Calculated properties

Crystal; Space group; System; Method; Remark; Result
wurtzite gallium nitride; P63mc, no. 186; interstitial Rh, net spin 0 μB at charge +3 and 1 μB at charge +2; HISS + one-dimensional multiphonon theory with HSE06 coupling; "the repulsion is overstated; such values missed their lab check badly, and real capture can be far faster"; direct multiphonon capture cross-section at 300 K (hole capture at charge +2) 1.1e-20 cm²
a-HfO2 with a surface OH coverage of 6.7 per nm²; -; "tetrakis(dimethylamido)hafnium adsorbed on a full inhibitor layer of butylphosphonic acid (bound by BuPO3H2 + OH* → PC4H10O3* + H2O; 3.3 per nm²), less one molecule per cell,, 1.19 nm² cell, gas at 10 Pa"; transition-state theory on rev-vdW-DF2//r2SCAN+rVV10; "not checked against measurements; one patch of a glass that a learned potential made; with estimated vibrations"; log10 of the equilibrium fractional coverage by the intact molecule, ignoring reactions (250 °C) -6.7
cubic tungsten; Im-3m, no. 229; O_i diffusion, path: the lowest for long-range travel; RPBE; the same calculation in PBEsol missed its lab check; "migration volume (positive if pressure raises the barrier) -0.5 Å³; slope of the migration barrier with tensile biaxial strain in the (110) plane (minimum over orientations) -134 meV/%; slope of the migration barrier with tensile biaxial strain in the (110) plane (maximum over orientations) 49 meV/%; slope of the migration barrier with tensile strain under uniaxial stress along [100] (minimum over orientations) -106 meV/%; slope of the migration barrier with tensile strain under uniaxial stress along [100] (maximum over orientations) 59 meV/%"
t-Hf0.5Zr0.5O2 (space group P42/nmc) co-doped with 6.25% Al and 3.12% Si on cation sites plus 1.56% compensating V_O per O site; -; stress-free, one quasi-random Zr15Hf14Al2SiO63 cell; LDA; "the same calculation in r2SCAN+rVV10 missed its lab check; the polar phase is strongly distorted; the tetragonal cell is distorted, and is tetragonal only on average"; energy relative to the polar Pca21 phase -33.4 meV per formula unit
gas-phase reaction SiCl3(OtBu) → SiCl3 + OtBu; -; -; a collision-limit estimate on ωB97M-V//PBE0-D3(BJ); not checked against measurements; "log10 of an upper bound on the high-pressure rate constant in s⁻¹ (200 °C) -35.3; log10 of an upper bound on the high-pressure rate constant in s⁻¹ (300 °C) -25.6; log10 of an upper bound on the high-pressure rate constant in s⁻¹ (400 °C) -18.9"
Ru(0001) surface with a 1/4 ML p(2×2) oxygen adlayer in hcp hollow sites; -; C atom (bonded to O, and to Ru of the surface) of intact adsorbed CO, coverage 0.99 per nm²; r2SCAN on r2SCAN+rVV10 geometries; -; "Bader charge of C (ground state) 0.94 e; Bader charge of C (with the core hole, counting its charge) 0.26 e; adsorbate's gain of Bader electrons with the core hole (which overstates the charge transfer) 1.07"
one Mo atom filling a single Al vacancy 2.1 Å beneath the Al/Ni-terminated (110) facet of NiAl; -; -; r2SCAN+rVV10 on rescaled rev-vdW-DF2 geometries; the same calculation in rev-vdW-DF2 missed its lab check on pure metals; "substitution energy (Mo taken from solid Mo, Al returned to solid Al) 2.11 eV; segregation energy (from the like site 4.2 Å deep, negative if this site is favored) -0.42 eV"
gas-phase reaction SnH3(tBu) → SnH2 + isobutane; -; -; ωB97M(2)//PBE0-D3(BJ); not checked against measurements; reaction enthalpy at 298 K 52.6 kJ/mol
non-crystalline In–Ga–Zn oxide with [In]:[Ga]:[Zn] = 2:3:1; -; "O atom (neighbours Ga at 1.79 Å (which has 4 O), In at 2.09 Å (6 O); 3.47 Å from the defect) at an O vacancy (charge +2; the missing O was bonded to 1 In, 1 Ga and 1 Zn; nearest metals In at 2.8 Å, Zn at 2.9 Å, Ga at 3.1 Å, In at 3.3 Å and Ga at 3.5 Å)"; r²SCAN; "not checked against measurements; a learned potential made the glass; includes a lasting rearrangement of the glass; without the cell's charged background, about 0.2 eV higher per unit of positive charge; with the core hole its sign may differ"; "initial-state O 1s binding-energy shift (relative to its element's mean in the defect-free film) -0.42 eV; initial-state O 1s binding-energy shift (relative to the same atom without the defect) 0.68 eV"
formation of SiH3 and HI from SiH3I and a free H atom via gas-phase abstraction; -; -; PBE0-D3(BJ)//ωB97X-D3(BJ); -; reaction enthalpy at 298 K 16.3 kJ/mol
scission of surface-bound CHNH2 into surface-bound NH2 and CH on Rh(111); -; -; r2SCAN+rVV10//rev-vdW-DF2; "not checked against measurements; the slab's lower magnetic state isn't used"; reaction energy (each species adsorbed separately) -0.53 eV
gas-phase reaction Ga(NH2)(NMe2)2 → Ga(NH2)(NMe2) + NMe2; -; -; CCSD(T)//PBE0-D3(BJ); not checked against measurements; bond dissociation enthalpy at 298 K 320.5 kJ/mol
the aqueous reaction Si(NH2)3(N(CH3)2) + HF → CH3(NHCH3) + SiF(NH2)3; -; undissociated molecules at 1 mol/L in pure water, no explicit solvent; PBE0-D3(BJ)/SMD//B3LYP-D4; "checked against only a few measurements; the continuum hydrates HF too weakly"; Gibbs energy of reaction at 25 °C -110.3 kJ/mol
the fcc Cu(111) / CsCl-type ScAl(110) junction; -; listed from the bottom up, matched at 20:7 surface cells, strained by up to 0.9%, each crystal's close-packed rows turned from the last one's by 6°; LAK + Landauer transport; "the same calculation in r2SCAN missed its lab check on sharp joins of pure metals; an idealized interface"; "specific resistance 2.89 fΩ m²; mean electron reflection probability (incident from the lower Cu) 80.7 %; mean electron reflection probability (incident from the upper ScAl) 43.4 %; Landauer conductance per area 0.2148 ×10¹⁵ S/m²"
orthorhombic ScFeB4; Pbam, no. 55; r2SCAN structure, axes c < a < b; HSE; -; "ballistic conductance per area (across the (001) plane) 0.0737 ×10¹⁵ S/m²; ballistic conductance per area (across the (100) plane) 0.0973 ×10¹⁵ S/m²; ballistic conductance per area (across the (010) plane) 0.108 ×10¹⁵ S/m²; ballistic conductance per area (across the (110) plane) 0.105 ×10¹⁵ S/m²; ballistic conductance per area (across the (101) plane) 0.0868 ×10¹⁵ S/m²; ballistic conductance per area (across the (011) plane) 0.0790 ×10¹⁵ S/m²"
a Si dangling bond (backed by three O) with added H near the interface of SiO2 on Si(001) (model 2); -; 2.6 Å into the amorphous SiO2 from interface 1; HSE; one site in one model; net spin moment (charge state 0) 0.00 μB